Computed values

| formula | symmetry | system | functional | remark | result |
|---|---|---|---|---|---|
| Sc4PtCu2Al | #166 | - | r²SCAN | - | volume 18 Å³/atom |
| Ba2LaTi2O7 | #139 | neutral titanium vacancy (V_Ti), supercell size: 24 atoms, reference: pure elements | WC | doubtful: it includes the strain energy of another functional's geometry | formation energy 9.5 eV |
| Au3Ag2Sn3(11-20) surface | #193 | slab thickness = 8.2 Å | HISS | doubtful: the cells may differ in a second way, such as a distortion that only some of them made, so their differences needn't come from the stated change | work function 4.6 eV |
| ZrRuAl | #157 | neutral aluminum vacancy (V_Al), 27-atom simulation cell | HSE06 | - | density of states within about 0.4 eV of the Fermi level 0.525 states/eV per atom |